Crystal  Symmetry  Case  Theory  Remark  Magnetic moment per atom [μB/atom]  experimental value
B2 TiAu  Pm-3m  -  WC  -  0.44  -
V2O2ClBr  -  two-dimensional (2D) nanosheet, both in-plane lattice constants changed by +0.8%  PBE  -  0.67  -
RuCoSi2  P21  -3% biaxial strain in the (001) plane  PBEsol  -  0.00  -
TiNi3  Pm-3m  on the lattice of FeNi3  PBE  -  0.00  -
MnPtNi6  P4/mmm  constrained to the MnCoNi6 lattice  vdW-DF-C09  -  0.65  -
GdVO4  I41/amd  +1% biaxial strain parallel to (001)  PBE  -  1.17  -
B2 CoFe  Pm-3m  at 4.5 gigapascals  LDA  -  2.12  CoFe (CuZn type, Pm-3m) at ambient pressure: saturation moment per atom 2.35 μB (0 K, ordered state)
Fe9PtNi2  P4/mmm  at 10 gigapascals  PBE  -  1.59  -
EuGaO3  C2/m  -  r2SCAN  -  1.20  -
quadruple perovskite CaCu3Ti4O12  -  -  LDA  -  0.00  -
FeVOF5  P31  -  PBE+U  -  0.25  -
WVS2Se2  P3m1  +2% biaxial strain parallel to (0001)  PBE+rVV10L  -  0.14  -
PdCoOTe  R3m  -  PBEsol  -  0.57  -
Li4MnCo3O8  R-3m  -  optB86b-vdW+U  doubtful: the run may have ended in a false, metastable or unconverged electronic or spin state  0.84  -
HMnO2  Cmcm  -  revTPSS  -  1.00  -
MnFeOS  Pm  -  PBE+U  -  0.00  -
Mn2SeSO8  Amm2  +1% biaxial strain in the (001) plane  PBE  -  0.83  -
Fe5Co2MnNi2  P4/mmm  at 6 GPa  PBEsol  -  1.92  -
LaMnAu2  P4/mmm  +2% (001) biaxial strain, out-of-plane dimension fixed  revPBE  -  1.03  -
Mn2Ni2OF6  Fd-3m  -  PBE+U  -  0.00  -
Ti3VS5Se3  P3m1  -  PBE  -  0.07  -
NaLaFeTaO6  F-43m  at 6 gigapascals  r2SCAN  -  0.10  -
Ta2Mo2Co11Ni  Amm2  -2.25% biaxial strain parallel to (001)  PBE  -  0.08  -
DyZnPO  R-3m  -  PBE  -  1.24  -
L12 Ni3Fe  Pm-3m  -  PBE  -  1.18  saturation moment per atom 1.22 μB (single crystal, 300 K, atomically ordered, volume magnetization)
PbSrRu2O6  P4mm  -  LDA  -  0.28  -
CrTi6C4Al  P-6m2  +1% biaxial strain parallel to (0001)  r2SCAN  -  0.20  -
NaGd4MnO8  Cmmm  -  PBE+U  -  2.29  -
Zr2FeB2  P4/mbm  applied [001]–[100] shear of +3.6%  PBE  -  0.06  -
Ti3Co3Si2Ge  P-6  +2% (0001) biaxial strain, out-of-plane dimension fixed  PBE  -  0.10  -
CrAu4  I4/m  under uniaxial strain of +1% in the [100] direction, other dimensions fixed  PBE  -  0.78  -
CrFe2  Fmmm  -0.5% biaxial strain parallel to (001)  PBEsol  -  0.00  -